| Formula | Method | Remark | Result |
|---|---|---|---|
| non-crystalline Si₀.₇₈La₀.₂₂OxNy (N/(N+O) = 0.16) | r²SCAN+U with HSE06's shift | a learned potential made the glass | calculated optical band gap (Tauc) 5.339 eV; refractive index n at λ = 633 nm 1.712 |
| amorphous Si62B31La7 oxynitride with 38% N | r²SCAN+U with HSE06's shift | a learned potential made the glass | calculated optical band gap (Tauc) 4.879 eV; refractive index n at λ = 633 nm 1.731 |
| amorphous Sb13Te49Se38 | r²SCAN with HSE06's shift | - | calculated optical band gap (Tauc) 0.988 eV; refractive index n at λ = 1550 nm 3.650 |
| non-crystalline As₁₄Se₅₉Te₂₇ | r²SCAN with HSE06's shift | - | calculated optical band gap (Tauc) 1.199 eV |
| non-crystalline Si₀.₅₃Al₀.₃₇La₀.₁O₁.₇₆₅ | r²SCAN+U with HSE06's shift | a learned potential made the glass | calculated optical band gap (Tauc) 6.532 eV; refractive index n at λ = 633 nm 1.602 |
| amorphous Ge31Sb29S40 | r²SCAN with HSE06's shift | a learned potential made the glass; this method failed a lab check: Tauc gap, between like materials | calculated optical band gap (Tauc) 0.743 eV |
| non-crystalline Sb₃₆Te₆₄ | r²SCAN with HSE06's shift | a learned potential made the glass; this method failed a lab check: Tauc gap, between like materials | calculated optical band gap (Tauc) 0.734 eV |
| amorphous Ge34Sb34Se32 | r²SCAN with HSE06's shift | a learned potential made the glass; this method failed a lab check: Tauc gap, between like materials | calculated optical band gap (Tauc) 0.491 eV |
| non-crystalline Ge₄₈Se₁₈Te₃₄ | r²SCAN with HSE06's shift | a learned potential made the glass; this method failed a lab check: Tauc gap, between like materials | calculated optical band gap (Tauc) 0.555 eV |
| non-crystalline Ge₂₈Te₇₂ | r²SCAN with HSE06's shift | a learned potential made the glass; this method failed a lab check: Tauc gap, between like materials | calculated optical band gap (Tauc) 0.588 eV |
| amorphous As11Te89 | r²SCAN with HSE06's shift | - | calculated optical band gap (Tauc) 0.637 eV |
| amorphous Sb54Te46 | r²SCAN with HSE06's shift | a learned potential made the glass; this method failed a lab check: Tauc gap, between like materials | calculated optical band gap (Tauc) 0.503 eV |
| non-crystalline In₁₃S₆₆Te₂₁ | r²SCAN with HSE06's shift | - | calculated optical band gap (Tauc) 1.247 eV; refractive index n at λ = 1550 nm 2.695 |
| non-crystalline S₅Sb₃₈Se₅₇ | r²SCAN with HSE06's shift | - | calculated optical band gap (Tauc) 1.494 eV; refractive index n at λ = 1550 nm 3.094 |
| amorphous Ge24Sb24Si21Te31 | r²SCAN with HSE06's shift | a learned potential made the glass; this method failed a lab check: Tauc gap, between like materials | calculated optical band gap (Tauc) 0.549 eV |
| non-crystalline Si₀.₅₆La₀.₂₉Al₀.₁₅O₁.₇₈ | r²SCAN+U with HSE06's shift | a learned potential made the glass | calculated optical band gap (Tauc) 6.424 eV; refractive index n at λ = 633 nm 1.701 |
| non-crystalline Sb₁₆Se₁₅Te₆₉ | r²SCAN with HSE06's shift | - | calculated optical band gap (Tauc) 0.812 eV; refractive index n at λ = 1550 nm 4.252 |
| non-crystalline Ge₄₉Se₁₈Te₃₃ | r²SCAN with HSE06's shift | a learned potential made the glass; this method failed a lab check: Tauc gap, between like materials | calculated optical band gap (Tauc) 0.430 eV |
| non-crystalline Si₀.₇₃La₀.₂₇O₁.₈₆₅ | r²SCAN+U with HSE06's shift | a learned potential made the glass | calculated optical band gap (Tauc) 6.654 eV; refractive index n at λ = 633 nm 1.663 |
| non-crystalline Ge₅Se₂₉Te₆₆ | r²SCAN with HSE06's shift | - | calculated optical band gap (Tauc) 0.847 eV |
| amorphous Sb17Te47Se36 | r²SCAN with HSE06's shift | - | calculated optical band gap (Tauc) 0.903 eV; refractive index n at λ = 1550 nm 3.787 |
| non-crystalline Al₀.₆₉Si₀.₂₃La₀.₀₈O₁.₆₁₅ | r²SCAN+U with HSE06's shift | a learned potential made the glass | calculated optical band gap (Tauc) 6.022 eV; refractive index n at λ = 633 nm 1.658 |
| amorphous Sb13Te87 | r²SCAN with HSE06's shift | - | calculated optical band gap (Tauc) 0.688 eV; refractive index n at λ = 1550 nm 4.810 |
| non-crystalline La2O3-doped SiO2 (4.2 mol% La2O3) | r²SCAN+U with HSE06's shift | a learned potential made the glass | calculated optical band gap (Tauc) 6.846 eV; refractive index n at λ = 633 nm 1.521 |
| non-crystalline Ge₄₇Sb₉Si₁₃Te₃₁ | r²SCAN with HSE06's shift | a learned potential made the glass; this method failed a lab check: Tauc gap, between like materials | calculated optical band gap (Tauc) 0.501 eV |
| non-crystalline SiO2-Al2O3-La2O3 (molar ratio 79.5:13.3:7.2) | r²SCAN+U with HSE06's shift | a learned potential made the glass | calculated optical band gap (Tauc) 6.553 eV; refractive index n at λ = 633 nm 1.598 |
| non-crystalline Ti₀.₃₃Bi₀.₃₁Ta₀.₂₄La₀.₁₂O₁.₉₀₅ | r²SCAN+U with HSE06's shift | a learned potential made the glass | calculated optical band gap (Tauc) 3.880 eV; refractive index n at λ = 633 nm 2.334 |
| non-crystalline In₁₂Sb₄₀Se₂₁Te₂₇ | r²SCAN with HSE06's shift | a learned potential made the glass; this method failed a lab check: Tauc gap, between like materials | calculated optical band gap (Tauc) 0.721 eV |
| non-crystalline Ge₃₁Sb₁₈Se₁₇Te₃₄ | r²SCAN with HSE06's shift | a learned potential made the glass; this method failed a lab check: Tauc gap, between like materials | calculated optical band gap (Tauc) 0.509 eV |
| amorphous Al72La28 oxide | r²SCAN+U with HSE06's shift | a learned potential made the glass | calculated optical band gap (Tauc) 5.715 eV; refractive index n at λ = 633 nm 1.803 |
| non-crystalline Ge₄₅Se₃₇Si₁₈ | r²SCAN with HSE06's shift | a learned potential made the glass; this method failed a lab check: Tauc gap, between like materials | calculated optical band gap (Tauc) 1.022 eV |